## wurtzite CSi, (0001)-plane biaxial strain: -0.75%
PBE0 results
calculated smallest direct gap: 5.866 eV
measured: unstrained CSi (cubic, F-43m): smallest direct gap 6.0 eV (300 K)

## Fe12Pr2Si7 (P-6)
DFT-PBE results
formation energy: -0.36 eV per atom

## MnFePtNi5 (Immm), +2% uniaxial strain along [001]
DFT (LDA) results
density of states within about 0.2 eV of the Fermi level: 0.856 states/eV per atom
spin polarisation near the Fermi level: -27.04 %
largest spin moment on one atom: 3.047 μB

## Cs3O4V (I-42m)
DFT-PBEsol results
calculated band gap: 3.18 eV